Computed values

## diffusion of the interstitial C along the Σ5 (310)[001] symmetric tilt grain boundary in L12 Al3Sc
r²SCAN results
remark: not checked against measurements
segregation energy relative to the same defect in bulk Al3Sc (negative = favourable): -0.86 eV

## diffusion of the interstitial C along the coincidence interface of Al3Sc(111) with Ti-terminated TiN(111), matched at 1:4 surface cells, rotated by 0°, TiN strained by -3.4% and -3.4%
r²SCAN results
remark: this method missed its lab check; an idealized interface
segregation energy relative to the same defect in bulk Al3Sc (negative = favourable): -0.68 eV